Simulation summary

We ran r²SCAN on BaAg2GaGe (space group I4mm) and found that its C33 is 89.36 GPa, its C44 is 34.55 GPa, its Poisson's ratio (Hill) is 0.294, its longitudinal sound velocity v<sub>l</sub> (polycrystalline) is 3.724 km/s, its aggregate shear-wave velocity V<sub>S</sub> is 2.010 km/s and its elastic Debye temperature θ<sub>D</sub> is 234.3 K.

When hexagonal dinickel boride (space group P-62m, #189) is calculated with PBEsol, the C33 is 304.6 GPa, the C44 is 165.7 GPa, the Poisson's ratio (Hill) is 0.366, the longitudinal sound velocity v<sub>l</sub> (polycrystalline) is 6.844 km/s, the aggregate shear-wave velocity V<sub>S</sub> is 3.144 km/s and the elastic Debye temperature θ<sub>D</sub> is 513.9 K.

When hexagonal Nb<sub>2</sub>MoAlC<sub>2</sub> (space group P6<sub>3</sub>mc, #186) is calculated with PBEsol, the C33 is 367.9 GPa, the C44 is 160.8 GPa, the Poisson's ratio (Hill) is 0.237, the longitudinal sound velocity v<sub>l</sub> (polycrystalline) is 7.610 km/s, the aggregate shear-wave velocity V<sub>S</sub> is 4.465 km/s and the elastic Debye temperature θ<sub>D</sub> is 629.8 K.

When Hf2ZrNbN4 (space group P-6m2) is calculated with PBEsol, the C33 is 551.0 GPa, the C44 is 134.3 GPa, the Poisson's ratio (Hill) is 0.260, the longitudinal sound velocity v<sub>l</sub> (polycrystalline) is 6.782 km/s, the aggregate shear-wave velocity V<sub>S</sub> is 3.864 km/s and the elastic Debye temperature θ<sub>D</sub> is 570.7 K.

We ran LDA on trigonal Pb<sub>3</sub>GeSn<sub>2</sub> (space group P3m1, #156) and found that its C33 is 75.01 GPa, its C44 is 18.65 GPa, its Poisson's ratio (Hill) is 0.286, its longitudinal sound velocity v<sub>l</sub> (polycrystalline) is 2.966 km/s, its aggregate shear-wave velocity V<sub>S</sub> is 1.624 km/s and its elastic Debye temperature θ<sub>D</sub> is 167.8 K.

When trigonal Cu<sub>3</sub>Te<sub>2</sub> (space group P-3m1, #164) is calculated with PBEsol, the C33 is 146.1 GPa, the C44 is 37.23 GPa, the ħω_p (directional average) is 4.737 eV, the in-plane Drude plasma frequency is 5.133 eV, the ω<sub>p</sub> ∥ c is 3.821 eV and the product of resistivity and electron mean free path, averaged over directions is 16.48 10⁻¹⁶ Ω m².

We ran PBEsol on trigonal Zr<sub>2</sub>Pd<sub>4</sub>ZnAl (space group P-3m1, #164) and found that its C33 is 261.2 GPa, its C44 is 42.35 GPa, its Poisson's ratio (Hill) is 0.356, its longitudinal sound velocity v<sub>l</sub> (polycrystalline) is 5.113 km/s, its aggregate shear-wave velocity V<sub>S</sub> is 2.417 km/s and its elastic Debye temperature θ<sub>D</sub> is 316.9 K.

When trigonal Sc<sub>3</sub>TiSn<sub>2</sub>N<sub>2</sub> (space group P3m1, #156) is calculated with PBEsol, the C33 is 249.1 GPa, the C44 is 81.40 GPa, the Poisson's ratio (Hill) is 0.228, the longitudinal sound velocity v<sub>l</sub> (polycrystalline) is 6.367 km/s, the aggregate shear-wave velocity V<sub>S</sub> is 3.781 km/s and the elastic Debye temperature θ<sub>D</sub> is 496.3 K.

We ran PBEsol on LiZn2ScSe4 (space group I-42m) and found that its C33 is 66.46 GPa, its C44 is 14.46 GPa, its Poisson's ratio (Hill) is 0.368, its longitudinal sound velocity v<sub>l</sub> (polycrystalline) is 3.900 km/s, its aggregate shear-wave velocity V<sub>S</sub> is 1.781 km/s and its elastic Debye temperature θ<sub>D</sub> is 207.7 K.

We ran HSE06 on Hf4SnPN2 (space group P-6m2) and found that its C33 is 317.1 GPa, its C44 is 127.6 GPa, its Poisson's ratio (Hill) is 0.256, its longitudinal sound velocity v<sub>l</sub> (polycrystalline) is 5.162 km/s, its aggregate shear-wave velocity V<sub>S</sub> is 2.955 km/s and its elastic Debye temperature θ<sub>D</sub> is 391.0 K.

We ran PBEsol on MgLaSn (space group P63/mmc) and found that its C33 is 64.68 GPa, its C44 is 49.66 GPa, its ħω_p (directional average) is 2.818 eV, its in-plane Drude plasma frequency is 2.492 eV, its ω<sub>p</sub> ∥ c is 3.376 eV and its product of resistivity and electron mean free path, averaged over directions is 21.49 10⁻¹⁶ Ω m².

We ran PBEsol on tetragonal V<sub>4</sub>Al<sub>3</sub> (space group I4/mmm, #139) and found that its C33 is 240.1 GPa, its C44 is 119.2 GPa, its Poisson's ratio (Hill) is 0.237, its longitudinal sound velocity v<sub>l</sub> (polycrystalline) is 7.577 km/s, its aggregate shear-wave velocity V<sub>S</sub> is 4.447 km/s and its elastic Debye temperature θ<sub>D</sub> is 608.6 K.

We ran PBEsol on trigonal BaIrPdO<sub>6</sub> (space group P312, #149) and found that its C33 is 99.38 GPa, its C44 is 33.86 GPa, its maximum atom-resolved spin moment is 0.995 μ_B, its Poisson's ratio (Hill) is 0.340, its longitudinal sound velocity v<sub>l</sub> (polycrystalline) is 4.578 km/s and its aggregate shear-wave velocity V<sub>S</sub> is 2.256 km/s.

We ran PBEsol on tetragonal Ta<sub>2</sub>Ti<sub>2</sub>Ru (space group I4/mmm, #139) and found that its C33 is 224.3 GPa, its C44 is 99.62 GPa, its ħω_p (directional average) is 5.106 eV, its in-plane Drude plasma frequency is 5.914 eV, its ω<sub>p</sub> ∥ c is 2.872 eV and its product of resistivity and electron mean free path, averaged over directions is 7.255 10⁻¹⁶ Ω m².

We ran PBEsol on TaTiGe (space group I4/mmm) and found that its C33 is 329.2 GPa, its C44 is 71.46 GPa, its Poisson's ratio (Hill) is 0.312, its longitudinal sound velocity v<sub>l</sub> (polycrystalline) is 5.173 km/s, its aggregate shear-wave velocity V<sub>S</sub> is 2.703 km/s and its elastic Debye temperature θ<sub>D</sub> is 358.3 K.

When tetragonal Ga<sub>4</sub>NAs<sub>2</sub>Sb (space group I-42m, #121) is calculated with PBEsol, the C33 is 116.3 GPa, the C44 is 61.95 GPa, the Poisson's ratio (Hill) is 0.261, the longitudinal sound velocity v<sub>l</sub> (polycrystalline) is 4.963 km/s, the aggregate shear-wave velocity V<sub>S</sub> is 2.824 km/s and the elastic Debye temperature θ<sub>D</sub> is 342.8 K.

We ran PBEsol on Mg3ZrAg4 (space group P4/mmm) and found that its C33 is 96.87 GPa, its C44 is 50.57 GPa, its Poisson's ratio (Hill) is 0.339, its longitudinal sound velocity v<sub>l</sub> (polycrystalline) is 4.235 km/s, its aggregate shear-wave velocity V<sub>S</sub> is 2.090 km/s and its elastic Debye temperature θ<sub>D</sub> is 265.0 K.

When Ca2ZnPtN (space group P4/mmm) is calculated with r²SCAN, the C33 is 174.1 GPa, the C44 is 45.15 GPa, the ħω_p (directional average) is 4.409 eV, the in-plane Drude plasma frequency is 4.186 eV, the ω<sub>p</sub> ∥ c is 4.822 eV and the product of resistivity and electron mean free path, averaged over directions is 14.91 10⁻¹⁶ Ω m².

We ran vdW-DF-cx on NaAsSe2 (space group R-3m) and found that its C33 is 59.67 GPa, its C44 is 25.83 GPa, its Poisson's ratio (Hill) is 0.234, its longitudinal sound velocity v<sub>l</sub> (polycrystalline) is 4.116 km/s, its aggregate shear-wave velocity V<sub>S</sub> is 2.424 km/s and its elastic Debye temperature θ<sub>D</sub> is 278.4 K.

We ran PBEsol on hexagonal CuYGe (space group P6<sub>3</sub>mc, #186) and found that its C33 is 93.93 GPa, its C44 is 76.13 GPa, its Poisson's ratio (Hill) is 0.241, its longitudinal sound velocity v<sub>l</sub> (polycrystalline) is 5.066 km/s, its aggregate shear-wave velocity V<sub>S</sub> is 2.960 km/s and its elastic Debye temperature θ<sub>D</sub> is 370.8 K.

We ran PBEsol on Zr2Ti3MoC6 (space group P4/mmm) and found that its C33 is 561.9 GPa, its C44 is 169.0 GPa, its Poisson's ratio (Hill) is 0.218, its longitudinal sound velocity v<sub>l</sub> (polycrystalline) is 8.992 km/s, its aggregate shear-wave velocity V<sub>S</sub> is 5.399 km/s and its elastic Debye temperature θ<sub>D</sub> is 801.3 K.

We ran PBEsol on rhombohedral Ta<sub>2</sub>V<sub>3</sub>Mo (space group R-3m, #166) and found that its C33 is 344.5 GPa, its C44 is 85.50 GPa, its ħω_p (directional average) is 3.467 eV, its in-plane Drude plasma frequency is 3.243 eV, its ω<sub>p</sub> ∥ c is 3.875 eV and its product of resistivity and electron mean free path, averaged over directions is 19.49 10⁻¹⁶ Ω m².

When hexagonal CaSiTeO<sub>6</sub> (space group P-6c2, #188) is calculated with PBEsol, the C33 is 160.2 GPa, the C44 is 32.97 GPa, the Poisson's ratio (Hill) is 0.297, the longitudinal sound velocity v<sub>l</sub> (polycrystalline) is 6.655 km/s, the aggregate shear-wave velocity V<sub>S</sub> is 3.574 km/s and the elastic Debye temperature θ<sub>D</sub> is 520.0 K.

We ran PBEsol on hexagonal Ti<sub>4</sub>N<sub>2</sub>PSe (space group P-6m2, #187) and found that its C33 is 361.6 GPa, its C44 is 159.1 GPa, its Poisson's ratio (Hill) is 0.229, its longitudinal sound velocity v<sub>l</sub> (polycrystalline) is 8.148 km/s, its aggregate shear-wave velocity V<sub>S</sub> is 4.833 km/s and its elastic Debye temperature θ<sub>D</sub> is 691.1 K.